We ran r2SCAN meta-GGA on TaVW$_{4}$Mo$_{2}$ in P-4m2 and found that its volume is 16 Å³/atom.

When K$_{2}$MgZrS$_{4}$ in P2/m is calculated with Hartree-Fock, the Debye temperature (elastic) is 370.9 K.

We ran r2SCAN meta-GGA on TiMo$_{2}$Si$_{2}$C$_{5}$ in R3m (under biaxial strain of -2% in the (0001) plane) and found that its a-axis length is 3.105 Å, its unit-cell parameter c is 41.26 Å, its density is 5.148 g/cm^3, its ⟨d$_{NN}$⟩ is 1.926 Å, its shortest Ti–neighbor distance in the first coordination shell is 1.961 Å and its longest Ti–neighbour distance in the first coordination sphere is 2.119 Å.

We ran PET-OMat-S (machine-learned potential) on Ni$_{5}$Ag in Cmmm (remark: without LO-TO splitting) and found that its highest optical phonon frequency at Γ is 266 1/cm.

When InGa$_{3}$Sb$_{2}$As$_{2}$ in Pmm2 is calculated with DFT (PBEsol), the E$_{form}$ is -0.2 eV atom⁻¹.

We ran DFT-LDA on K$_{2}$YRuO$_{6}$ in Fm-3m and found that its E$_{form}$ is -2.1 eV atom⁻¹.

We ran vdW-DF2 on V2Ir3In in P4/mmm and found that its volume is 16 Å³/atom.

When Na$_{2}$CN$_{2}$ in C2/m is calculated with RPA@r²SCAN, the E$_{form}$ is -0.5 eV atom⁻¹.

We ran PET-MAD-S 1.6+D3(BJ) (machine-learned potential) on Ba$_{2}$HFCl$_{2}$ in P-4m2 (remark: without LO-TO splitting) and found that its highest optical phonon frequency at Γ is 850 1/cm.

We ran r²SCAN+SOC on V$_{3}$NbN$_{4}$ in I4/mmm and found that its density of states within about 0.2 eV of the Fermi energy is 0.785 states/eV per atom.

When Sr$_{2}$SI$_{2}$ in P-3m1 is calculated with vdW-DF2, the single-crystal elastic constant C13 is 9.42 GPa, the single-crystal elastic constant C33 is 24.45 GPa, the single-crystal elastic constant C44 is 5.55 GPa and the isotropic Poisson ratio (VRH) is 0.283.

We ran PET-MAD-S 1.6 (machine-learned potential) on Mg$_{3}$Au$_{4}$Zn in P4/mmm and found that its K$_{0}$ is 81 GPa.